Calculations on cyclo-C(CH2CH3)CH2CH2CH2CH_ads at the Ir(211) surface with rev-vdW-DF2 (remark: this method missed its lab check) yield a surface binding energy of the adsorbate, Eb (negative if bound) of -2.35 eV and a formation energy ΔEf with respect to gaseous CH4 and H2 of 3.53 eV.

Calculations on atomic N adsorbed on hydroxylated monoclinic HfO2(-111), with 2.3 terminal OH, 2.3 bridging OH and 2.3 H2O per nm² (coverage 0.76 per nm²) with ωB97M-V//r2SCAN+rVV10 (remark: not checked against measurements; at best metastable, as a reacted form is lower in r2SCAN+rVV10; a bond of the surface opens) yield an adsorption energy, negative when adsorption is favourable of -1.37 eV and an energy of adsorption from half an isolated N2 molecule of 3.63 eV.

Calculations on Hf(OEt)4 adsorbed on Ru(0001), with a quarter layer of O in hcp hollows (2×2) (coverage 0.57 per nm², intact) with vdW-DF2 (remark: not checked against measurements; counts from the monomer, though the vapour can be largely dimers) yield an adsorption energy, negative when adsorption is favourable of -2.01 eV.

With ωB97M-V//r2SCAN+rVV10, we obtain for H2S on the hydroxylated (001) facet of monoclinic-phase ZrO2 bearing 7.5 bridging OH nm⁻² (coverage 0.93 per nm², intact) (remark: not checked against measurements) an adsorption energy, negative when adsorption is favourable of -0.57 eV.

Calculations on Sn(NMe2)4 adsorbed on bare anatase TiO2(101) (coverage 0.52 per nm², intact) with RPBE-D3//r2SCAN+rVV10 (remark: not checked against measurements) yield an adsorption energy, negative when adsorption is favourable of -2.20 eV.

Calculations on AlCl3 adsorbed on amorphous Al2O3 with 7.2 F per nm² (coverage 0.90 per nm², intact) with r2SCAN+rVV10 (remark: not checked against measurements; one small patch, and a learned potential made the glass; counts from the monomer, though the vapour can be largely dimers; the surface is metastable, as it has a lower form; a bond of the surface opens) yield an adsorption energy, negative when adsorption is favourable of -1.97 eV.

With rev-vdW-DF2//r2SCAN+rVV10, we obtain for N on H-saturated Ge(100)-2×1 (one H per dimer atom) (coverage 0.78 per nm²) (remark: not checked against measurements; at best metastable, as a reacted form is lower in r2SCAN+rVV10; a bond of the surface opens) an adsorption energy, negative when adsorption is favourable of -3.60 eV and an energy of adsorption from half an isolated N2 molecule of 1.56 eV.

With r2SCAN+rVV10, we obtain for LaCp3 adsorbed on α-cristobalite SiO2(101) with 4.9 single silanols per nm² (coverage 0.61 per nm², intact) (remark: this method missed its lab check) an adsorption energy, negative when adsorption is favourable of -1.59 eV.

With RPBE//rev-vdW-DF2, we obtain for AlH(CH3)2 on Al-terminated Al3Ta(110) (remark: the same calculation in rev-vdW-DF2 missed its lab check) a surface binding energy of the adsorbate, Eb (negative if bound) of -1.01 eV and a formation energy, ΔE_form, using solid Al, CH4 gas and H2 gas as references of 0.80 eV.

With RPBE-D3//r2SCAN+rVV10, we obtain for OH adsorbed on Si(100)-(2×1) with one NH2 and one H per dimer, all NH2 on the same side of the row (coverage 0.85 per nm², intact) (remark: not checked against measurements; a bond of the surface opens) an adsorption energy, negative when adsorption is favourable of -2.79 eV.

Calculations on tricarbonyl(2,3-dimethylbutadiene)ruthenium adsorbed on amorphous Si3N4 with 4.3 NH2 and 4.3 NH per nm² (coverage 0.86 per nm², intact) with HSE06-D3//r2SCAN+rVV10 (remark: not checked against measurements; one small patch, and a learned potential made the glass; the surface is metastable, as it has a lower form) yield an adsorption energy, negative when adsorption is favourable of -0.82 eV.

Calculations on CH3F adsorbed on Mo(111) with optB88-vdW//rev-vdW-DF2 (remark: the same calculation in rev-vdW-DF2 missed its lab check) yield a surface binding energy of the adsorbate, Eb (negative if bound) of -0.44 eV and an energy of formation from CH4(g), HF(g) and H2(g) of 0.63 eV.